DFT results

Ge covered by amorphous Ga0.9Ta0.1O1.6 | r²SCAN with hybrid band edges (remark: a learned potential made the glass; this method failed its lab check) | conduction band offset (CBO, the insulator relative to the semiconductor) 0.684 eV | valence band offset (VBO, hole barrier) 3.696 eV
P213 PdGa(100) on Cmcm InI(010) | r²SCAN+rVV10 (remark: this method failed a lab check: work of separation) | work per unit area to separate the interface into two free surfaces 0.88 J/m^2
PdHg(101) on top of AgAlO2(11-20) | r²SCAN+rVV10 (remark: this method failed a lab check: work of separation) | work per unit area to separate the interface into two free surfaces 1.01 J/m^2
In2Ge2O7(110) with a HfTe2(0001) overlayer | r²SCAN+rVV10 with HSE06 band edges (remark: this method failed a lab check: a barrier's change between two metals on one substrate) | n-type barrier height 0.63 eV | p-type barrier height 3.25 eV
Ca2Nb2O7(110) with a GaSb(110) overlayer | r²SCAN+rVV10 with HSE06 band edges | VBM of the film relative to the substrate 2.84 eV | CBM of the film relative to the substrate 0.53 eV
ErAu contact on Si(111) | DFT-r2SCAN | interfacial energy 0.20 J/m^2
P_Ge or P_Si at the Ge/Si0.25Ge0.75(001) heterointerface, 1.59×10¹⁴ per cm² | DFT-r2SCAN (remark: the alloy is an ordered stand-in) | energy change on moving the impurity from the main interface site to the Ge site in the first atomic layer of Si0.25Ge0.75 0.03 eV | energy of the substitutional solute deep inside the Ge region, relative to the primary interface site 0.09 eV
crystalline Ag3Ti on amorphous HfSiO4 with 2 O/nm² between them | DFT-r2SCAN (remark: a learned potential made the glass; this method failed its lab check) | effective work function of the metal on the dielectric 4.526 eV
Re(0001) on ZnO(10−10) (wurtzite structure) | r²SCAN+rVV10 with HSE06 band edges | n-type barrier height -0.04 eV
CoB(001) on top of TaP(101) | r²SCAN+rVV10 | work per unit area to separate the interface into two free surfaces 3.69 J/m^2 | d_min (film–substrate) 2.05 Å | work function difference (film minus the substrate) 0.48 eV
N_Si at the C49-TiSi2(131)/Si(111) interface, 1.3×10¹⁴ per cm² | DFT-r2SCAN (remark: another sort of site lies lower; a nearly equal site gives another shift; an idealized interface; this method failed its lab check) | ΔΦBn (doped − undoped) 0.04 eV
TiN(001) in contact with SrO-ended SrTiO3(001) (cubic perovskite type) | r²SCAN+rVV10 with HSE06 band edges (remark: the interface didn't stay intact) | n-type barrier height 0.14 eV
fcc Co(100) on top of CaTiO3(010) | r²SCAN+rVV10 | d_min (film–substrate) 1.95 Å | interface dipole potential step ΔV 0.23 eV
In substituting for Si at the NiSi(212)/Si(001) interface, 1.69×10¹⁴ per cm² | DFT-r2SCAN (remark: an idealized interface; this method failed its lab check) | n-type SBH 0.53 eV | barrier height for hole injection from the contact 0.25 eV
α-In2Se3 monolayer (octahedral In down)/HfN(100) | r²SCAN+rVV10 (remark: the sheet didn't stay whole) | unrelaxed work of adhesion 2.648 J/m^2 | interfacial spacing 2.652 Å | WF of the contact 2.295 eV | VL shift on addition of the two-dimensional layer 1.640 eV
Cu(111) on Ti-ended Ti2GaC(0001) (211 MAX structure) | r²SCAN+rVV10 | reversible work per unit area to separate the interface into two free surfaces 4.21 J/m^2 | min(W_sep, 2γ_metal) 3.71 J/m^2 | contact angle 0 ° | interfacial separation 2.24 Å